* VP2S6 (space group R3), sheet, 1 layer: r2SCAN+rVV10 net moment 0.11 μB per atom
* YMnPdSi2 (space group I-4m2), (100) face, 8.0 Å thick: DFT (r2SCAN) net moment 0.80 μB per atom
* monoclinic ferric arsenate, (010) face, 12.2 Å thick: r2SCAN+rVV10 (remark: not the ground state) net moment 0.83 μB per atom
* VFeMo6B8 (space group Cm): BEEF-vdW net moment 0.13 μB per atom
* NiCu, thin (001)-oriented layer, approx. thickness 12 Å, Ag instead of the outermost Cu: mBEEF net moment 0.32 μB per atom
* Ti6MoCo5 (space group Immm), (001) surface, 6.3 Å film: DFT-PBEsol net moment 0.00 μB per atom
* WTi3O8 (space group Immm), (010) face, 9.8 Å thick: DFT (r2SCAN) net moment 0.16 μB per atom
* CoRuNi4Cu6 (space group Cm): DFT (r2SCAN) (remark: doubtful) net moment 0.39 μB per atom
* In8Se, thin (100)-oriented layer, approx. thickness 11 Å, Fe instead of the outermost In: DFT (r2SCAN) net moment 0.70 μB per atom
* HoPO4 (space group I41/amd): HISS net moment 0.67 μB per atom
* Co2Pt3Ni4 (space group C2/m), (100) face, 10.4 Å thick: DFT (r2SCAN) net moment 0.96 μB per atom
* BaAgCrTe3 (space group P21/m), (010) face, 8.5 Å thick: hybrid DFT (HSE06) net moment 0.50 μB per atom
* Nb2Mn3Si (space group P63/mmc): DFT (r2SCAN) net moment 0.64 μB per atom
* Mn3Pt (space group Pm-3m), (311) surface, 6.5 Å film: HSEsol (remark: doubtful: the result may owe much to the strain of another method's geometry) net moment 3.24 μB per atom
* CeCoSb2 (space group P4/nmm), (101) face, 7.8 Å thick: DFT-PBEsol net moment 0.15 μB per atom
* EuZn2Ga2 (space group P4/nmm): hybrid DFT (HSE06) net moment 1.40 μB per atom